Calculated properties

r2SCAN+rVV10 run on clean Si(001)-2×1, strained by +3.0% in its plane, neutral In atom on Si's site, 2.51 nm² cell (remark: a bare dimer is flat rather than buckled in some state; includes a rearrangement of the surface; on this stretched face a flat dimer may be lower; the reference has a trapped carrier, so it depends on that one's depth) finished: mean In–host bond length d_avg at a site in the second atomic layer = 2.67 Å, ⟨d(In–host)⟩, layer 3, under a dimer row = 2.80 Å, mean In–host bond length in the fourth atomic layer (under a dimer row) = 2.80 Å